Crystal & Symmetry & Case & Method & Remark & Result & observed \\
\hline
W$_{0.257}$Mo$_{0.743}$Se$_{2}$ & R3m, #160 & randomly substituted solid solution & r²SCAN+rVV10 & - & ΔH$_{mix}$ -1.0 meV atom⁻¹; interaction parameter of mixing Ω$_{mix}$ -0.016 eV per shared site; ρ$_{calc}$ 7.41 g/cm3; departure of the cell volume from Vegard's law (positive if larger) 0.0 % & - \\
CuHg2AlSe4 & I-4 & interstitial H & r²SCAN+rVV10 with HSE06 band edges & - & (+/0) charge transition level above the VBM 0.87 eV; (+/0) charge transition level below the CBM 0.00 eV & - \\
α-diantimony tritelluride & - & tellurium-site arsenic, site 6c at 0 0 0.21, in the growth that favours it most & r²SCAN+rVV10 with HSE06 band edges & - & midgap formation energy -0.01 eV & - \\
calcium nitride bromide & R$\bar{3}$m, #166 & (10$\bar{1}$1) slab, half a plane of Br termination above Ca & r2SCAN & - & surface relaxation Δz of the outer Br atoms (relative to the slab center, outward positive) 0.66 Å & - \\
C$_{2}$CsO$_{6}$Sm & C2/c, #15 & cesium self-interstitial & DD-RSH-CAM & further charges may be stable; 4f levels left out & (+/0) charge transition level above the VBM 7.30 eV; (+/0) charge transition level below the CBM 1.50 eV & - \\
Mn0.5In0.5Pd3 & I4/mmm & random alloy & r2SCAN & - & ΔH$_{mix}$ 9.6 meV atom⁻¹; interaction parameter of mixing Ω$_{mix}$ 0.153 eV per shared site; net spin moment m$_{s}$ 0.00 μB per atom; ρ$_{calc}$ 10.87 g/cm3; departure of the cell volume from Vegard's law (positive if larger) 0.2 % & - \\
wolframite-type MgWO4 & P2/c & - & r2SCAN & - & ΔE$_{hull}$ 0.0 meV atom⁻¹; cohesive energy per atom 6.16 eV per atom; ρ$_{calc}$ 6.89 g/cm3; formation enthalpy with spin-orbit coupling -2.645 eV per atom & density = 6.89 g/cm³, formation enthalpy = -1515.9 kJ/mol (298.15 K, emf) \\
CaO$_{2}$Sr & I4$_{1}$/amd, #141 & (101) slab, SrO termination above CaO, from the bulk band edges & HSE06 & - & VBM depth below vacuum 4.21 eV & - \\
molybdenum(III) fluoride & R$\bar{3}$c, #167 & (01$\bar{1}$2) slab, half a plane of F termination above F and Mo & r²SCAN+U & - & γ$_{surf}$ 0.79 J m-2 & - \\
Sc$_{5}$Sn$_{3}$ & P6$_{3}$/mcm, #193 & (0001) slab, half a plane of Sc termination above Sc$_{3}$Sn$_{3}$ & r2SCAN & - & γ$_{surf}$ 1.16 J m-2 & - \\
EuGeZn & P6$_{3}$/mmc, #194 & (10$\bar{1}$2) slab, ZnGe termination above 2 Eu & r2SCAN & - & surface relaxation Δz of the outer Zn atoms (relative to the slab center, outward positive) -0.18 Å; surface relaxation Δz of the outer Ge atoms (relative to the slab center, outward positive) -0.24 Å & - \\
Ba3Zr2TiO9 & P-3m1 & (10-10) surface, ending in half a plane of O over BaTiO, from the bulk band edges & HSE06 & - & EA 2.73 eV & - \\
calcium silicon nitride & Pbca, #61 & calcium-site lithium, site 8c at 0.24 0.51 0.57 & DD-RSH-CAM & further charges may be stable & (0/−) charge transition level above the VBM 0.81 eV; (0/−) charge transition level below the CBM 4.64 eV & - \\
TiO2 & P42/mnm & F migration by the interstitial mechanism, rutile, charge -1 & r2SCAN & In r2SCAN a form with the displaced host atom further from the guest, or the host further rearranged, lies up to 0.2 eV below the lowest compact form & migration barrier along [0 0 1] 0.26 eV; migration barrier ΔE$_{m}$ in all three dimensions (upper limit) 0.58 eV & - \\
AlTaO4 & Pbcn & interstitial Al, in the growth that favours it most & r²SCAN with HSE06 band edges & further charges may be stable & midgap formation energy -2.29 eV & - \\
BaGa$_{2}$IrZn & P4/mmm, #123 & (101) slab, ZnGa termination above BaIrGa and, on the other side, BaIrGa termination above ZnGa & r2SCAN & - & average surface energy 1.08 J m-2; average isotropic surface stress (positive = tensile) 1.0 N/m & - \\